At the DFT-r2SCAN level, a Ga atom (bonded to 4 O; 2.99 Å from the defect) at interstitial H (charge -1; as a hydroxyl; nearest metals Zn at 2.5 Å, In at 2.7 Å, Zn at 2.7 Å, Ga at 3.0 Å and Zn at 3.2 Å) in InGaZnO4 in a low-density amorphous state at 5.24 g/cm³ (remark: not checked against measurements; a learned potential made the glass; metals trap two of the electrons, and in HSE06 such forms are almost never as stable as charge +1; includes a lasting rearrangement of the glass; without the cell's charged background, about 0.2 eV higher per unit of positive charge; with the core hole its sign may differ) shows an initial-state Ga 1s binding-energy shift (relative to its element's mean in the defect-free film) of 0.19 eV and an initial-state Ga 1s binding-energy shift (relative to the same atom without the defect) of -0.01 eV.